DFT results

r²SCAN gives Li1 Se1 Te1 Y1 in R3m, rhombohedral a heat of formation of -1.74 eV/atom. r²SCAN predicts that Hf1 Ru6 Sc3 Zr2 in Immm, orthorhombic has an atomic volume of 16.7 Å3/atom. TPSS gives LiSr2NS in P4/mmm (remark: doubtful: the gap is so narrow that the bands may be inverted) an orientationally averaged effective hole mass (harmonic average) of 0.757 m_0. GGA-PBEsol predicts that Cu1 Ti2 in I4/mmm, tetragonal (remark: without LO-TO splitting) has a highest optical phonon frequency at Γ of 295 cm⁻¹.